Simulation summary

compound, symmetry, system, method, result
Na2MnSnTe4, P-4, -, PBEsol+DMFT, maximum PM-phase persistent d-shell moment 4.718 μB; largest unscreened (instantaneous) d-shell local moment 4.749 μB
Ta2Ru, I4/mmm, -, PBEsol+DMFT, maximum PM-phase persistent d-shell moment 0.158 μB; largest unscreened (instantaneous) d-shell local moment 1.517 μB; quasiparticle mass renormalization 1.128
V5Pt, Cmmm, fixed V5Ni cell, PBEsol+DMFT, maximum PM-phase persistent d-shell moment 0.186 μB; largest unscreened (instantaneous) d-shell local moment 1.894 μB; quasiparticle mass renormalization 1.242
CTi2, P-3m1, -, PBEsol+DMFT, maximum PM-phase persistent d-shell moment 0.079 μB; largest unscreened (instantaneous) d-shell local moment 1.561 μB; quasiparticle mass renormalization 1.128